First-principles data

zirconium titanium gold nitride (ZrTi2AuN) [No. 123] | r2SCAN | magnetic moment: 0.00 μB per atom
barium lead manganese selenide (BaPbMnSe3) [No. 63] | r2SCAN+rVV10 | theoretical band gap: 1.69 eV
In2MgGeN4 [No. 121] | r2SCAN | electron effective mass: 0.15 electron masses
intermetallic ZrCu4Ga [No. 216] | r2SCAN | theoretical band gap: 0.00 eV
Zn2MnNpO6 [R-3] | r2SCAN+U | energy above hull: 73 meV/atom | density: 7.18 g/cm³ | formation energy with spin-orbit coupling: -2.356 eV/atom
sodium scandium titanium telluride (Na3Sc2TiTe6) [No. 12] | r2SCAN+rVV10 | sizes of spin moments (with spin-orbit coupling, Ti): 0.91 μB
Pu3K4SbS8 [No. 166] | r2SCAN+rVV10 | field gradient Vzz (Sb): -3.97 ×10²¹ V/m² | field gradient's asymmetry (Sb): 0.00 | quadrupole coupling size (Sb): 52.2 MHz | highest NQR line (Sb): 15.7 MHz
Mg2TiRh3 [P4/mmm] | r2SCAN (remark: metallic, and in good metals electrons carry most of the heat) | bulk over shear modulus: 1.99 | longitudinal sound speed: 5.73 km/s | transverse sound speed: 3.14 km/s | mean sound speed: 3.51 km/s | Debye temperature: 426 K | minimum lattice thermal conductivity: 1.1 W/(m K)